Relaxed structures from a DFT study of an As dangling bond (backed by one As, one Ga and one In) near the interface of Al2O3 on As-terminated In0.5Ga0.5As(001)

They can include metastable forms and reference structures, such as a clean host or a free molecule. Learned potentials proposed many of the starting structures, and made any amorphous part.

A reaction's end (Al58As56Ga24H7In24NO81), relaxed in r2SCAN:
251
Lattice="11.849 0 0 0 11.7451 0 -0.5169 -0.4714 31.2563" pbc="T T T"
As 0.943 0.745 0.235
As 7.952 2.087 0.246
As 4.141 4.694 0.202
As 8.127 7.734 0.259
As 10.649 4.814 0.383
H 5.248 5.716 0.41
As 0.666 6.486 0.473
As 3.487 9.36 0.646
As 9.612 9.695 0.639
In 11.805 2.753 1.571
In 5.808 8.71 1.558
Ga 2.66 11.468 1.612
Ga 8.533 -0.002 1.743
In 5.728 2.929 1.688
Ga 9.015 5.922 1.85
Ga 2.621 5.701 1.892
In 11.703 8.591 1.876
As 4.119 1.29 3.019
As 10.093 1.372 3.112
As 7.397 4.403 3.112
As 4.192 7.172 3.172
As 7.27 10.16 3.211
As 1.427 4.103 3.299
As 1.402 10.116 3.3
As 10.148 7.265 3.507
Ga 8.697 2.812 4.576
In 5.669 11.644 4.642
Ga 2.858 2.705 4.675
In 5.721 5.7 4.688
Ga 2.818 8.618 4.666
In 11.594 11.597 4.667
In 11.728 5.627 4.778
Ga 8.665 8.728 4.765
As 1.437 1.265 6.124
As 7.339 1.336 6.08
As 4.141 10.122 6.137
As 4.186 4.176 6.163
As 10.036 4.202 6.157
As 1.473 7.159 6.163
As 7.3 7.2 6.16
As 10.055 10.15 6.203
In 5.779 2.74 7.646
In 11.688 2.744 7.592
Ga 2.81 5.669 7.596
Ga 8.686 5.719 7.598
In 11.684 8.624 7.613
In 5.729 8.67 7.642
Ga 2.776 11.551 7.618
Ga 8.684 11.626 7.597
As 4.162 1.26 9.093
As 10.078 1.293 9.063
As 1.427 4.23 9.059
As 7.347 4.254 9.096
As 4.149 7.137 9.065
As 10.063 7.162 9.078
As 1.431 10.085 9.097
As 7.35 10.146 9.08
Ga 2.793 2.758 10.513
Ga 8.739 2.777 10.514
In 11.642 5.657 10.538
Ga 2.787 8.573 10.539
Ga 8.71 8.665 10.539
In 11.669 11.565 10.537
In 5.718 5.695 10.573
In 5.772 11.569 10.601
As 1.403 1.332 11.974
As 7.39 1.357 12.015
As 4.137 4.186 12.039
As 10.102 4.151 12.043
As 1.384 7.116 12
As 7.334 7.179 11.994
As 4.205 9.998 11.987
As 10.091 10.116 12.029
Ga 2.809 11.539 13.281
Ga 8.688 5.661 13.386
Ga 8.785 -0.07 13.476
In 5.804 2.789 13.538
Ga 2.692 5.609 13.472
In -0.18 8.601 13.487
In -0.148 2.719 13.598
In 5.788 8.591 13.585
As 4.151 1.194 14.774
As 1.433 10.204 14.787
As 4.061 7.034 14.901
As 9.994 7.081 14.868
As 7.456 10.217 14.889
As 7.353 4.347 15.027
As 1.416 4.164 15.134
As 10.149 1.273 15.158
Ga 2.894 8.804 16.175
In 5.663 -0.238 16.337
Ga 8.795 8.701 16.33
Ga 2.808 2.438 16.425
Ga 8.703 2.864 16.467
In 11.506 5.648 16.459
In 5.581 5.637 16.559
In -0.055 11.442 16.629
As 0.819 7.822 17.422
As 6.594 7.937 17.503
H 8.427 0.284 17.762
As 2.14 0.507 17.817
As 7.317 1.318 17.781
As 4.547 3.459 17.783
As 4.658 9.579 17.804
As 10.727 9.337 17.901
As 9.931 4.47 18.241
H 3.534 6.43 18.152
H 3.758 7.123 18.318
N 1.393 7.548 19.274
Al 2.965 3.98 19.439
H 2.13 8.245 19.378
O 9.628 -0.284 19.736
O 1.33 4.632 19.666
Al -0.206 3.714 19.839
O 6.842 5.93 19.829
H 0.611 7.953 19.791
Al 6.898 7.868 19.914
O -0.013 1.933 19.956
Al 8.597 5.727 19.966
Al 1.574 1.052 20.1
Al 7.458 1.752 20.211
O 6.922 9.643 20.186
O 4.55 0.381 20.321
O 8.763 7.501 20.403
Al 10.395 1.028 20.497
O 9.135 2.32 20.517
O 3.759 5.261 20.459
Al 8.339 10.666 20.527
O 2.727 2.517 20.633
Al 4.493 2.009 20.72
O 6.102 2.822 20.691
Al 5.647 10.861 20.689
Al 1.979 6.056 20.775
Al 5.412 5.792 20.86
O 7.156 0.178 20.992
O 5.43 7.559 21.094
O 1.179 -0.113 21.326
O 11.123 3.882 21.564
O 8.714 4.972 21.589
O 0.284 6.477 21.61
O 2.625 7.573 21.551
Al 9.863 8.244 21.669
O -0.297 8.931 21.883
O 9.128 9.868 21.893
Al 9.326 3.34 21.998
O 4.726 10.067 22.047
Al 4.149 8.339 22.077
O 10.517 0.738 22.273
O 1.962 4.851 22.334
Al 6.166 3.372 22.442
O 6.208 5.172 22.385
Al 0.655 10.429 22.425
O 4.396 2.719 22.464
Al 1.067 7.858 22.508
O 7.778 2.577 22.625
Al 0.194 5.021 22.58
Al 2.696 3.311 22.662
Al 7.908 5.926 22.909
O 9.284 7.175 22.991
O 1.889 9.422 23.152
Al 9.732 10.855 23.235
Al 11.423 1.878 23.31
O 1.235 2.521 23.273
Al 4.777 11.016 23.603
O 5.871 0.787 23.73
O 10.08 2.995 23.655
O 4.122 7.76 23.781
O 11.399 10.764 23.857
O 8.461 0.044 24.003
Al 7.463 1.503 23.996
O 3.518 0.558 24.116
O 7.097 7.091 24.232
O 1.239 7.261 24.173
O 6.104 3.191 24.292
O -0.402 5.159 24.284
Al 4.616 1.995 24.405
O 8.311 4.874 24.366
O 6.126 10.05 24.386
O 9.049 9.46 24.539
O 3.22 3.378 24.583
Al 8.816 7.735 24.625
Al 2.587 8.573 24.622
Al 5.419 7.219 24.825
Al 9.958 4.301 24.866
O 3.763 10.012 24.882
O 0.005 1.453 24.991
Al 7.711 10.476 24.97
Al 6.692 4.642 25.107
Al 1.543 2.475 25.164
O 5.148 5.513 25.294
Al -0.114 -0.226 25.412
Al 0.849 5.964 25.373
Al 3.011 -0.243 25.679
O 7.884 1.685 25.797
Al 3.636 4.652 25.814
O 2.538 5.954 25.978
O 9.58 6.988 25.962
Al 5.311 9.895 26.01
O 1.359 10.796 25.977
O 4.928 2.023 26.242
O 1.002 3.818 26.185
O 2.45 1.381 26.258
O 5.346 8.135 26.345
O 9.868 3.473 26.425
O 2.244 8.486 26.372
O 10.328 0.084 26.483
Al 9.509 1.694 26.597
O 7.105 10.308 26.608
Al 6.546 2.344 26.762
O 6.838 4.103 26.752
O 0.32 6.684 26.936
O 4.411 11.174 26.891
Al 10.621 7.558 27.226
O 11.151 9.266 27.265
Al 1.141 9.596 27.374
Al 3.5 2.066 27.529
O 3.506 3.883 27.456
Al 2.168 7.018 27.496
Al 1.128 3.706 27.95
Al 10.615 10.841 27.985
Al 5.224 7.654 28.075
Al 9.704 3.738 28.285
Al 6.77 4.865 28.343
O 3.852 6.566 28.289
Al 7.675 10.056 28.273
O 6.885 2.038 28.427
O 9.368 1.969 28.365
O 6.601 6.599 28.423
O 8.371 8.501 28.396
O 0.448 11.151 28.395
O 1.831 2.159 28.591
O 11.367 4.146 28.639
O 8.478 4.939 28.749
O 1.709 5.315 28.71
O 1.76 8.467 28.695
O 9.043 11.148 28.715
Al 4.741 11.251 28.659
O 10.342 6.797 28.828
O 4.702 9.198 28.792
O 4.439 1.373 28.905
Al 3.63 4.919 28.986
O 6.535 11.206 29.031
Al 8.445 6.887 29.087
Al 7.997 0.838 29.211
O 5.432 4.125 29.211
O 2.962 11.064 29.187
Al -0.068 5.774 29.307
Al 1.541 0.491 29.351
Al 3.058 9.301 29.6
Al 5.662 2.383 29.707
H 9.517 9.426 30.465

A reaction's end (Al58As56Ga24H7In24NO81), relaxed in HSE06:
251
Lattice="11.849 0 0 0 11.7451 0 -0.5169 -0.4714 31.2563" pbc="T T T"
As 0.911 0.678 0.229
As 8.032 2.071 0.188
As 4.215 4.721 0.227
As 8.143 7.76 0.26
As 10.676 4.835 0.421
H 5.313 5.753 0.427
As 0.693 6.49 0.516
As 9.631 9.702 0.628
As 3.459 9.312 0.667
In -0.022 2.738 1.548
In 5.806 8.729 1.552
Ga 2.66 11.453 1.609
Ga 8.561 0.004 1.731
In 5.77 2.912 1.654
Ga 2.656 5.716 1.899
Ga 9.03 5.937 1.865
In 11.721 8.608 1.87
As 4.132 1.3 2.992
As 10.109 1.384 3.106
As 7.406 4.4 3.096
As 4.214 7.189 3.182
As 7.271 10.18 3.191
As 1.436 4.105 3.279
As 1.405 10.124 3.31
As 10.156 7.3 3.506
Ga 8.706 2.826 4.569
In 5.666 11.657 4.624
Ga 2.863 2.716 4.661
In 11.731 5.636 4.747
In 5.731 5.699 4.676
Ga 2.821 8.629 4.672
In 11.598 11.611 4.664
Ga 8.659 8.754 4.758
As 1.426 1.291 6.117
As 7.323 1.359 6.063
As 10.038 4.232 6.144
As 7.288 7.222 6.146
As 4.139 10.15 6.133
As 4.18 4.198 6.152
As 1.453 7.174 6.152
As 10.046 10.181 6.197
Ga 8.667 -0.086 7.587
In 5.768 2.764 7.631
In 11.678 2.775 7.583
Ga 2.794 5.693 7.584
Ga 8.678 5.75 7.586
In 11.669 8.648 7.596
In 5.72 8.693 7.63
Ga 2.764 11.582 7.612
As 4.145 1.303 9.085
As 10.055 1.336 9.052
As 1.401 4.267 9.055
As 7.321 4.29 9.08
As 4.125 7.174 9.051
As 10.045 7.204 9.069
As 1.399 10.12 9.081
As 7.325 10.184 9.069
In 11.64 -0.14 10.519
Ga 2.769 2.799 10.511
Ga 8.706 2.816 10.507
In 11.619 5.703 10.526
Ga 2.756 8.614 10.524
Ga 8.686 8.71 10.53
In 5.749 -0.132 10.585
In 5.685 5.726 10.551
As 1.361 1.376 11.961
As 7.34 1.409 12.016
As 4.113 4.233 12.04
As 10.068 4.206 12.023
As 1.344 7.171 11.994
As 7.279 7.23 11.964
As 4.168 10.057 11.965
As 10.063 10.172 12.023
Ga 2.772 -0.155 13.271
Ga 8.626 5.709 13.348
Ga 8.744 -0.017 13.468
Ga 2.655 5.661 13.459
In -0.205 8.671 13.485
In -0.19 2.774 13.573
In 5.759 2.834 13.559
In 5.739 8.648 13.553
As 4.087 1.241 14.792
As 9.925 7.157 14.807
As 1.416 10.261 14.802
As 4.001 7.129 14.881
As 7.381 10.273 14.871
As 7.296 4.434 15.013
As 10.106 1.345 15.14
As 1.363 4.223 15.108
Ga 2.848 8.853 16.23
In 5.591 -0.207 16.338
Ga 8.723 8.752 16.281
Ga 2.758 2.523 16.438
Ga 8.674 2.962 16.444
In 11.469 5.764 16.366
In 5.495 5.74 16.518
In -0.096 -0.227 16.589
As 0.721 7.926 17.375
As 6.549 7.969 17.517
H 8.344 0.37 17.709
As 7.236 1.411 17.714
As 4.554 3.57 17.697
As 10.643 9.43 17.835
As 4.652 9.597 17.837
As 2.057 0.587 17.889
As 9.954 4.569 18.177
H 1.003 7.51 18.806
Al 3.042 4.051 19.412
O 9.573 -0.235 19.6
H 0.533 9.874 19.665
Al -0.197 3.9 19.826
O 1.433 4.722 19.799
O 6.862 5.914 19.811
H 2.013 10.549 19.809
O -0.086 2.08 19.887
Al 6.908 7.844 19.928
Al 8.616 5.716 19.968
Al 7.378 1.78 20.14
Al 1.513 1.305 20.188
O 6.908 9.626 20.159
Al 10.275 1.158 20.275
H 1.774 9.028 20.307
N 1.339 9.951 20.293
O 4.477 0.342 20.403
O 9.026 2.402 20.413
O 8.743 7.491 20.428
Al 8.315 10.676 20.414
O 2.811 2.582 20.534
O 3.858 5.251 20.498
Al 5.622 10.831 20.653
Al 4.453 1.955 20.849
O 6.034 2.784 20.756
O 7.123 0.179 20.883
Al 5.496 5.759 20.896
Al 2.205 5.895 21.121
O 5.479 7.522 21.149
O 2.624 7.61 21.404
O 11.054 4.004 21.482
O 8.69 4.884 21.539
O 1.044 0.466 21.751
O 0.498 6.271 21.755
Al 9.744 8.245 21.761
O 9.095 9.92 21.821
O 11.452 8.786 21.907
O 10.378 0.806 22.041
Al 9.396 3.273 21.998
O 4.739 10.037 22.043
Al 4.152 8.317 22.065
Al 0.755 10.439 22.165
O 6.243 5.097 22.41
Al 6.206 3.296 22.51
Al 1.009 7.822 22.483
O 4.382 2.649 22.579
O 7.831 2.509 22.656
Al 0.387 4.717 22.676
O 2.345 5.01 22.663
Al -0.08 1.655 22.926
O 1.094 2.971 22.864
Al 2.79 3.38 22.906
Al 7.956 5.745 22.896
Al 9.788 11.089 22.937
O 9.099 7.122 23.016
O 1.914 9.433 23.035
O 10.301 2.828 23.582
O 11.381 10.791 23.614
Al 4.827 10.971 23.611
O 5.937 0.75 23.742
O 4.08 7.704 23.755
O 8.525 -0.079 23.991
Al 7.555 1.405 23.999
O 3.595 0.508 24.212
O 1.171 7.424 24.205
O 6.118 3.202 24.344
O 8.437 4.709 24.305
O -0.296 5.093 24.347
O 6.163 9.976 24.345
Al 4.698 1.922 24.477
O 7.017 6.681 24.496
O 0.535 1.237 24.572
Al 2.547 8.632 24.594
O 3.112 3.193 24.726
Al 8.767 7.505 24.746
O 9.006 9.19 24.656
Al 10.087 4.127 24.796
Al 5.278 7.082 24.871
O 3.815 9.947 24.861
Al 7.781 10.313 24.907
Al 6.716 4.769 25.069
Al 0.014 -0.309 25.176
O 4.988 5.395 25.324
Al 0.73 6.177 25.362
Al 1.643 2.264 25.461
Al 3.093 -0.361 25.736
O 7.948 1.643 25.767
Al 3.527 4.566 25.894
O 1.404 10.635 25.854
O 2.346 5.795 26.001
O 9.639 6.812 26.034
Al 5.389 9.803 25.984
O 10.579 0.201 26.34
O 4.975 1.984 26.291
O 5.334 8.056 26.349
O 0.915 3.427 26.442
O 9.921 3.415 26.406
O 2.319 8.39 26.364
O 2.536 1.156 26.493
Al 9.56 1.668 26.576
O 7.148 10.203 26.555
Al 6.612 2.394 26.684
O 6.882 4.155 26.709
O 4.496 11.035 26.911
O 0.291 6.752 27
O 11.178 9.268 27.225
Al 10.528 7.588 27.321
Al 1.172 9.502 27.33
O 3.506 3.798 27.519
Al 2.143 6.944 27.512
Al 3.585 1.985 27.657
Al 10.755 10.895 27.846
Al 1.132 3.574 28.141
Al 5.215 7.591 28.084
Al 7.813 9.967 28.172
O 9.436 1.922 28.34
O 6.967 2.001 28.34
Al 9.735 3.705 28.252
Al 6.801 4.855 28.324
O 3.852 6.48 28.255
O 8.562 8.408 28.277
O 0.576 11.107 28.336
O 6.625 6.59 28.458
O 9.145 11.129 28.518
O 8.506 4.9 28.744
O 1.803 8.429 28.685
Al 4.847 11.141 28.674
O 1.953 2.096 28.782
O 11.364 4.084 28.753
O 1.708 5.245 28.771
O 4.746 9.117 28.848
O 10.372 6.751 28.912
O 4.574 1.269 28.955
Al 3.647 4.86 29.015
O 6.669 11.096 28.986
Al 8.059 0.772 29.119
Al 8.491 6.835 29.116
O 5.492 4.065 29.195
O 3.063 11.012 29.239
Al 1.623 0.399 29.394
Al -0.06 5.728 29.362
Al 3.086 9.251 29.615
Al 5.798 2.331 29.664
H 9.517 9.464 30.452

A reaction's end (Al58As56Ga24H7In24NO81), relaxed in HSE06:
251
Lattice="11.849 0 0 0 11.7451 0 -0.5169 -0.4714 31.2563" pbc="T T T"
As 0.942 0.742 0.234
As 7.961 2.091 0.244
As 4.159 4.704 0.199
As 8.13 7.739 0.271
As 10.658 4.812 0.376
H 5.26 5.732 0.406
As 0.661 6.484 0.469
As 3.479 9.344 0.648
As 9.61 9.687 0.647
In 11.813 2.755 1.567
In 5.808 8.718 1.553
Ga 2.667 11.469 1.605
Ga 8.537 -0.001 1.742
In 5.727 2.928 1.679
Ga 9.019 5.915 1.846
Ga 2.626 5.708 1.88
In 11.705 8.588 1.87
As 4.128 1.291 3.016
As 10.102 1.373 3.107
As 7.396 4.396 3.104
As 4.201 7.176 3.163
As 7.268 10.162 3.205
As 1.427 4.11 3.29
As 1.402 10.115 3.289
As 10.156 7.262 3.501
Ga 8.702 2.811 4.573
In 5.673 11.644 4.64
Ga 2.858 2.708 4.67
In 5.725 5.701 4.678
Ga 2.821 8.619 4.66
In 11.6 11.595 4.659
In 11.732 5.628 4.774
Ga 8.668 8.727 4.759
As 1.434 1.266 6.119
As 7.338 1.337 6.077
As 4.147 10.124 6.134
As 4.193 4.18 6.156
As 10.044 4.203 6.153
As 1.472 7.161 6.161
As 7.299 7.199 6.154
As 10.062 10.151 6.197
In 5.781 2.743 7.641
In 11.69 2.745 7.589
Ga 2.813 5.671 7.595
Ga 8.69 5.721 7.596
In 11.687 8.626 7.609
In 5.733 8.671 7.636
Ga 2.778 11.554 7.616
Ga 8.687 11.626 7.595
As 4.17 1.264 9.091
As 10.085 1.294 9.063
As 1.425 4.23 9.058
As 7.346 4.255 9.094
As 4.157 7.14 9.064
As 10.071 7.165 9.077
As 1.428 10.087 9.095
As 7.349 10.145 9.077
Ga 2.796 2.76 10.516
Ga 8.741 2.777 10.515
In 11.647 5.66 10.537
Ga 2.791 8.577 10.539
Ga 8.714 8.667 10.54
In 11.672 11.567 10.538
In 5.721 5.697 10.572
In 5.776 11.571 10.596
As 1.401 1.333 11.977
As 7.388 1.356 12.017
As 4.146 4.191 12.041
As 10.108 4.155 12.042
As 1.384 7.119 12.001
As 7.332 7.181 11.995
As 4.213 10.003 11.987
As 10.098 10.119 12.032
Ga 2.815 11.542 13.285
Ga 8.689 5.662 13.388
Ga 8.788 -0.069 13.481
In 5.806 2.789 13.539
Ga 2.696 5.613 13.476
In -0.175 8.603 13.488
In -0.148 2.723 13.598
In 5.792 8.595 13.585
As 4.155 1.202 14.782
As 1.437 10.2 14.791
As 4.071 7.043 14.904
As 10 7.085 14.869
As 7.45 10.218 14.897
As 7.35 4.349 15.03
As 1.409 4.171 15.134
As 10.156 1.277 15.161
Ga 2.9 8.806 16.186
In 5.663 -0.231 16.342
Ga 8.801 8.705 16.329
Ga 2.803 2.452 16.427
Ga 8.708 2.87 16.473
In 11.508 5.66 16.462
In 5.58 5.642 16.557
In -0.042 11.447 16.621
As 0.815 7.83 17.43
As 6.591 7.94 17.504
H 8.434 0.288 17.764
As 2.152 0.503 17.812
As 7.32 1.32 17.782
As 4.557 3.463 17.782
As 4.677 9.578 17.805
As 10.736 9.349 17.891
As 9.942 4.472 18.245
H 3.531 6.435 18.161
H 3.754 7.138 18.294
N 1.374 7.54 19.269
Al 2.974 3.972 19.448
H 2.099 8.242 19.397
O 9.621 -0.278 19.741
O 1.341 4.622 19.677
Al -0.197 3.707 19.848
O 6.849 5.934 19.837
H 0.583 7.915 19.791
Al 6.899 7.867 19.917
O -0.013 1.927 19.958
Al 8.603 5.731 19.974
Al 1.57 1.039 20.099
Al 7.46 1.747 20.214
O 6.925 9.64 20.194
O 4.549 0.369 20.329
O 8.768 7.503 20.406
Al 10.393 1.028 20.504
O 9.134 2.321 20.521
O 3.768 5.257 20.464
Al 8.338 10.668 20.529
O 2.736 2.507 20.64
Al 4.496 1.993 20.734
O 6.1 2.809 20.699
Al 5.647 10.854 20.692
Al 1.987 6.044 20.785
Al 5.419 5.791 20.863
O 7.151 0.174 20.989
O 5.433 7.555 21.101
O 1.161 -0.125 21.32
O 2.629 7.57 21.547
O 11.131 3.873 21.572
O 8.722 4.97 21.593
O 0.299 6.461 21.618
Al 9.848 8.248 21.679
O -0.306 8.913 21.889
O 9.131 9.876 21.894
Al 9.33 3.336 22.002
Al 4.15 8.336 22.08
O 4.729 10.063 22.053
O 10.516 0.742 22.279
O 1.977 4.843 22.339
Al 6.17 3.363 22.446
O 6.216 5.162 22.385
Al 0.64 10.418 22.42
O 4.401 2.711 22.471
Al 1.07 7.85 22.504
O 7.781 2.572 22.629
Al 0.21 5.006 22.588
Al 2.704 3.303 22.664
Al 7.91 5.913 22.913
O 9.258 7.179 22.993
O 1.88 9.416 23.144
Al 9.724 10.855 23.244
Al 11.43 1.881 23.304
O 1.237 2.529 23.272
Al 4.777 11.013 23.61
O 5.874 0.785 23.741
O 10.086 2.994 23.655
O 4.118 7.761 23.783
O 11.39 10.758 23.858
O 8.456 0.042 24.015
Al 7.461 1.505 24.005
O 3.526 0.553 24.122
O 1.242 7.261 24.17
O 6.111 3.189 24.297
O -0.394 5.154 24.291
O 7.087 7.061 24.254
Al 4.619 1.991 24.412
O 8.319 4.869 24.369
O 6.116 10.047 24.393
O 9.027 9.456 24.532
O 3.222 3.371 24.583
Al 8.8 7.731 24.63
Al 2.579 8.575 24.617
Al 5.404 7.21 24.831
Al 9.965 4.292 24.866
O 3.756 10.009 24.883
O 0.022 1.444 24.975
Al 7.698 10.475 24.971
Al 6.689 4.655 25.099
Al 1.55 2.468 25.163
O 5.131 5.504 25.29
Al -0.11 -0.225 25.408
Al 0.846 5.98 25.374
Al 3.013 -0.245 25.681
O 7.885 1.689 25.801
Al 3.621 4.644 25.816
O 2.529 5.951 25.982
O 9.583 7.008 25.963
Al 5.304 9.887 26.014
O 1.359 10.795 25.976
O 4.929 2.029 26.245
O 1.013 3.802 26.189
O 2.456 1.376 26.258
O 5.336 8.128 26.348
O 9.87 3.471 26.427
O 2.231 8.483 26.363
O 10.343 0.101 26.487
Al 9.504 1.699 26.605
O 7.099 10.295 26.608
O 6.835 4.117 26.746
Al 6.546 2.361 26.754
O 0.317 6.688 26.941
O 4.41 11.168 26.89
Al 10.619 7.565 27.231
O 11.15 9.272 27.271
Al 1.139 9.595 27.372
Al 3.5 2.065 27.529
O 3.501 3.882 27.459
Al 2.167 7.022 27.494
Al 1.137 3.702 27.949
Al 10.623 10.851 27.984
Al 5.22 7.652 28.079
Al 9.704 3.742 28.29
Al 6.77 4.87 28.341
O 3.847 6.566 28.29
Al 7.676 10.057 28.27
O 6.887 2.043 28.418
O 9.366 1.975 28.368
O 6.597 6.601 28.433
O 8.367 8.505 28.41
O 0.456 11.148 28.397
O 1.838 2.155 28.592
O 11.371 4.143 28.632
O 8.476 4.943 28.747
O 1.708 5.31 28.713
O 1.771 8.474 28.687
O 9.044 11.153 28.702
Al 4.746 11.253 28.654
O 10.34 6.796 28.826
O 4.707 9.197 28.793
O 4.444 1.373 28.901
Al 3.627 4.918 28.983
O 6.539 11.21 29.025
Al 8.442 6.891 29.094
Al 7.993 0.84 29.202
O 5.435 4.125 29.207
O 2.974 11.066 29.195
Al -0.07 5.771 29.299
Al 1.549 0.489 29.353
Al 3.064 9.303 29.599
Al 5.667 2.384 29.695
H 9.501 9.427 30.472
